Simulation summary

Q: What does r2SCAN give for ScYO3 (P3m1) (remark: doubtful: it includes the strain energy of another functional's geometry)?
A: The formation energy is -3.77 eV per atom.

Q: What does PBE give for GaIn3P4 (Pm)?
A: The formation energy is -0.26 eV per atom.

Task: estimate the MACE-MPA-0 (machine-learned potential) result for Sn3Ge5 (P-43m).
Answer: formation energy 0.04 eV per atom

Q: What does LDA give for a two-dimensional structure of Sn2S2SeTe (remark: doubtful: the cells may differ in a second way, such as a distortion that only some of them made, so their differences needn't come from the stated change)?
A: The formation energy is -0.27 eV per atom.

Q: What does PBEsol give for V2InAgO6 (P4/mmm)?
A: The formation energy is -1.71 eV per atom.

Q: What does PBE give for Zn3CdO4 (Cm)?
A: The formation energy is -1.29 eV per atom.

Task: estimate the PBE+D3(BJ) result for MoWP2F2 (P-6m2).
Answer: formation energy -0.42 eV per atom

Task: estimate the PBEsol result for Cs2NaGaF6 (Fm-3m).
Answer: formation energy -2.84 eV per atom

Task: estimate the vdW-DF-cx result for Sn4Ni3Au (Pmma).
Answer: formation energy -0.15 eV per atom

Task: estimate the PBE result for IrPt (P-3m1) (remark: doubtful: it includes the strain energy of another functional's geometry).
Answer: formation energy 0.11 eV per atom

Q: What does PBEsol give for Pb2NbSnO6 (P4/mmm)?
A: The formation energy is -1.77 eV per atom.

Q: What does rev-vdW-DF2 give for Pb3TaPO8 (R3m)?
A: The formation energy is -2.05 eV per atom.